DFT results

## InGa₃P₃As (space group Cm), Si substituting for P (Si_P) (site 2 of 4), 1 in every 12 substituted
DFT (PBEsol) results
remark: doubtful: it relaxed to a cell whose proportions differ from the given one's by over 8%
substitution energy E_sub: 1.60 eV

## Cs₂WO₂F₄ (space group C2/m)
HSE06 hybrid DFT results
calculated band gap Eg: 4.23 eV

## Cs2TiClBr5 (space group I4mm)
DFT (PBEsol) results
remark: doubtful
electron band mass: 1.81 m0

## CaPtZnAl₂ (space group I4mm), neutral Pt vacancy (V_Pt), 25 atoms per supercell
r2SCAN+D3(BJ)-ATM results
near-Fermi-level density of states (DOS, window half-width ≈ 0.4 eV): 0.451 states/eV per atom

## VCuGa₂ (space group P4/mmm), neutral Ga antisite on the vanadium site (Ga_V), 32 atoms per supercell
r2SCAN meta-GGA results
near-Fermi-level density of states (DOS, window half-width ≈ 0.4 eV): 0.428 states/eV per atom

## Pd₃AuSn₆(112̄0) surface (space group R3̄m), 6.6 Å slab
rev-vdW-DF2 results
remark: doubtful
near-Fermi-level density of states (DOS, window half-width ≈ 0.2 eV): 0.520 states/eV per atom

## ZrW₂ (space group P6₃/mmc)
r2SCAN+SOC results
calculated band gap Eg: 0.00 eV
observed: ZrW2 (Fd-3m): band gap = 0 eV (a metal, no gap)

## WTiSi₂C₄(112̄0) surface (space group P3m1), 6.3 Å slab
r2SCAN meta-GGA results
surface formation energy: 2.18 J/m²

## Sr₂Pd(101) surface (space group I4/mcm), 5.1 Å slab
DFT-LDA results
near-Fermi-level density of states (DOS, window half-width ≈ 0.2 eV): 0.447 states/eV per atom

## Al6N5As (space group P31m)
HSE12 results
calculated band gap Eg: 4.32 eV

## PdP₂S₆ (space group C2), freestanding sheet, 2-layer
DFT-LDA results
ionization potential (IP): 6.11 eV

## Ti₅In (space group Amm2)
vdW-DF results
near-Fermi-level density of states (DOS, window half-width ≈ 0.4 eV): 1.332 states/eV per atom